According to HSE, a F-for-O substitution (FO) in α-quartz SiO2 (spin magnetic moments of 1 and 0 μB in charge states 0 and -1, respectively, metastable in charge state -1) (remark: one charge is never the lowest (negative U); such energies were too low in their lab check) has a vertical emission energy if radiative (electron capture at charge 0) of 0.21 eV, a vertical photoionization energy (electron release from charge -1) of 3.45 eV, a vertical emission energy if radiative (hole capture at charge -1) of 4.37 eV and a vertical photoionization energy (hole release from charge 0) of 7.61 eV.
At the DD-r2SCAN level, N on O's site next to interstitial H in monoclinic HfO2 in P21/c (on the O site with 3 Hf neighbours at a mean 2.08 Å, net spin 1 μB at charge +3 and 0 μB at charge +2, in a metastable form at charge +2) (remark: one charge is never the lowest (negative U); it has rearranged away from the named sites; the pair isn't bound at some charges; such values missed their lab check) shows a vertical emission energy if radiative (electron capture at charge +3) of 2.78 eV and a vertical photoionization energy (electron release from charge +2) of 5.89 eV.
At the DD-r2SCAN level, a S-for-O substitution (SO) in monoclinic ZrO2 (3-coordinate O site, mean O–Zr bond length 2.09 Å, spin-only moments 1 μB (charge +1) and 0 μB (charge 0)) (remark: it has rearranged away from the named sites; one charge is never the lowest (negative U); such values missed their lab check) shows a vertical emission energy if radiative (electron capture at charge +1) of 2.61 eV and a vertical photoionization energy (electron release from charge 0) of 5.12 eV.
At the DD-r2SCAN level, a Mn-for-Ga substitution (MnGa) in β-Ga2O3 in C2/m (6-coordinate Ga site, mean Ga–O bond length 2.00 Å, spin-only moments 4 μB (charge 0) and 5 μB (charge -1)) (remark: such values missed their lab check) shows a vertical emission energy if radiative (electron capture at charge 0) of 0.17 eV and a vertical photoionization energy (electron release from charge -1) of 3.16 eV.
At the r²SCAN level, an interstitial Fe atom (Fe_i) in 4H-SiC (total magnetic moment 2 μB for q = 0 and 1 μB for q = -1) (remark: such energies were too low in their lab check) shows a vertical emission energy if radiative (electron capture at charge 0) of 0.21 eV, a vertical photoionization energy (electron release from charge -1) of 0.97 eV, a vertical emission energy if radiative (hole capture at charge -1) of 1.63 eV and a vertical photoionization energy (hole release from charge 0) of 2.40 eV.
At the HISS level, a Se-for-O substitution (SeO) in InGaZnO4 in P2/m (ordered-cation cell, O site, neighbours 1 Ga + 3 In, d_avg = 2.15 Å, M = 1 μB (q = +1), M = 0 μB (q = 0), metastable at q = +1) (remark: one charge is never the lowest (negative U); such values missed their lab check) shows a vertical emission energy if radiative (electron capture at charge +1) of 1.72 eV, a vertical photoionization energy (electron release from charge 0) of 3.64 eV, a vertical emission energy if radiative (hole capture at charge 0) of 0.40 eV and a vertical photoionization energy (hole release from charge +1) of 2.32 eV.
According to DD-r2SCAN, Na on Ga's site in wurtzite GaN in P63mc (net spin 2 μB at charge 0 and 1 μB at charge -1) (remark: such values missed their lab check) has a vertical emission energy if radiative (electron capture at charge 0) of 1.92 eV, a vertical photoionization energy (electron release from charge -1) of 3.08 eV, a vertical emission energy if radiative (hole capture at charge -1) of 0.61 eV and a vertical photoionization energy (hole release from charge 0) of 1.77 eV.
At the HSE level, a Be-for-Al substitution neighboring a vacant Al site (BeAl–VAl) in wurtzite AlN (total magnetic moment 1 μB for q = -1 and 0 μB for q = -2) (remark: the spin is unsure; may be a broken-symmetry spin state; the pair isn't bound at some charges; such energies were too low in their lab check) shows a vertical emission energy if radiative (electron capture at charge -1) of 2.69 eV, a vertical photoionization energy (electron release from charge -2) of 3.95 eV, a vertical emission energy if radiative (hole capture at charge -2) of 1.64 eV and a vertical photoionization energy (hole release from charge -1) of 2.90 eV.
According to HISS, a Br-for-O substitution (BrO) in alpha-Al2O3 (spin magnetic moments of 1 and 0 μB in charge states +2 and +1, respectively, metastable in charge state +1) (remark: one charge is never the lowest (negative U); such values missed their lab check) has a vertical emission energy if radiative (electron capture at charge +2) of 6.37 eV, a vertical photoionization energy (electron release from charge +1) of 9.30 eV, a vertical emission energy if radiative (hole capture at charge +1) of 0.15 eV and a vertical photoionization energy (hole release from charge +2) of 3.08 eV.
According to HISS, Re on Si's site in beta-Si3N4 in P63/m (net spin 1 μB at charge +2 and 2 μB at charge +1) (remark: such values missed their lab check) has a vertical emission energy if radiative (electron capture at charge +2) of 4.76 eV, a vertical photoionization energy (electron release from charge +1) of 6.47 eV, a vertical emission energy if radiative (hole capture at charge +1) of 0.15 eV and a vertical photoionization energy (hole release from charge +2) of 1.87 eV.
According to HISS, Re on Ge's site in diamond-cubic Ge in Fd-3m (net spin 1 μB at charge 0 and 0 μB at charge -1) (remark: such values missed their lab check) has a vertical emission energy if radiative (electron capture at charge 0) of 0.68 eV, a vertical photoionization energy (electron release from charge -1) of 0.79 eV, a vertical emission energy if radiative (hole capture at charge -1) of 0.27 eV and a vertical photoionization energy (hole release from charge 0) of 0.38 eV.
At the DD-r2SCAN level, the Ge–vacancy pair (GeC–VC) in diamond (C) (total magnetic moment 2 μB for q = 0 and 1 μB for q = -1) (remark: such values missed their lab check) shows a vertical emission energy if radiative (electron capture at charge 0) of 3.47 eV, a vertical photoionization energy (electron release from charge -1) of 3.60 eV, a vertical emission energy if radiative (hole capture at charge -1) of 1.99 eV and a vertical photoionization energy (hole release from charge 0) of 2.11 eV.
According to r²SCAN, the C–vacancy pair (CSi–VSi) in diamond cubic Si (total magnetic moment 1 μB for q = +1 and 0 μB for q = 0) (remark: the spin is unsure; may be a broken-symmetry spin state; such energies were too low in their lab check) has a vertical emission energy if radiative (electron capture at charge +1) of 0.55 eV and a vertical photoionization energy (hole release from charge +1) of 0.22 eV.
According to HSE, a Cr-for-Ga substitution (CrGa) in ZB GaAs (total magnetic moment 3 μB for q = 0 and 4 μB for q = -1) (remark: such energies were too low in their lab check) has a vertical emission energy if radiative (electron capture at charge 0) of 0.59 eV, a vertical photoionization energy (electron release from charge -1) of 0.88 eV, a vertical emission energy if radiative (hole capture at charge -1) of 0.47 eV and a vertical photoionization energy (hole release from charge 0) of 0.76 eV.
According to DD-r2SCAN, a vacant O site (VO) in ordered Hf0.5Zr0.5O2 in Pc (O site, CN = 2 Hf + 1 Zr, ⟨d⟩ = 2.11 Å, M = 0 μB (q = +2) and 1 μB (q = +1)) (remark: such values missed their lab check) has a vertical emission energy if radiative (electron capture at charge +2) of 1.02 eV and a vertical photoionization energy (electron release from charge +1) of 3.44 eV.